orthorhombic Na2CaO2 in Pbcn; r²SCAN; ΔEf: -2.0 eV atom⁻¹
monoclinic Lu2(SO4)3 in C2; r2SCAN+rVV10; ΔEf: -2.2 eV atom⁻¹
NO3Br in P21/m; r2SCAN+D4; ΔEf: -0.1 eV atom⁻¹
CrF3 in R-3; r2SCAN+U; ΔEf: -3.0 eV atom⁻¹; vs experiment: CrF3 (hexagonal, R-3c): formation enthalpy = -1159 kJ/mol, or -3.0031 eV/atom (298 K)
tetragonal KLaSn2O6 in I-42m; r2SCAN+rVV10; ΔEf: -2.4 eV atom⁻¹
RbOH·H2O in Cmc21; r2SCAN+rVV10; ΔEf: -1.3 eV atom⁻¹; vs experiment: RbOH(H2O) (phase not stated): formation enthalpy = -177.8 kcal/mol (298 K)
monoclinic FeSbTe in P21/c; r²SCAN; ΔEf: 0.0 eV atom⁻¹
tetragonal LiBeBN2 in I-4m2; r²SCAN; ΔEf: -1.0 eV atom⁻¹
orthorhombic Pd2HgSb2 in Pmmn, nonmagnetic calculation; r2SCAN+rVV10; ΔEf: -0.3 eV atom⁻¹
monoclinic Ti9O in C2/m; PBE; ΔEf: -0.5 eV atom⁻¹
MgZrSe2 in P63/mmc; r²SCAN; ΔEf: -1.4 eV atom⁻¹
TlTaO4 in I41md; r2SCAN+rVV10; ΔEf: -2.1 eV atom⁻¹